Crystal	System	Functional	Remark	⁶⁷Zn quadrupolar coupling constant C_Q [MHz]	EFG asymmetry parameter η
low-density non-crystalline InGaZnO4 (mass density 5.24 g/cm³)	Zn atom (bonded to 4 O; 3.60 Å from the defect) at an O vacancy holding one H (charge -1; as H on metal; the missing O was bonded to 2 Ga and 1 Zn; nearest metals Ga at 1.8 Å, Zn at 2.0 Å, Ga at 2.8 Å, Zn at 3.1 Å and Zn at 3.6 Å)	r²SCAN	such values missed their lab check; a learned potential made the glass; it may ionize in a larger cell; metals trap two of the electrons, and in HSE06 such forms are almost never as stable as charge +1	19.8	0.39